Q: What does PBEsol on r²SCAN geometries give for a Nb dopant on a Si site in hexagonal C2SiTi3 (P6_3/mmc) (remark: not checked against measurements)?
A: The defect formation energy of dissolved Nb, chemical potentials fixed by bulk Nb and bulk Si is 1.85 eV.